Simulation summary

1. cubic BaVO3, uniaxially strained by +3% along [111]: DFT (LDA) (remark: doubtful) net magnetization 0.0 Bohr magnetons per atom